compound	symmetry	theory	calculated band gap [eV]
CdHg2S2Se	R3m	M06-SX	0.77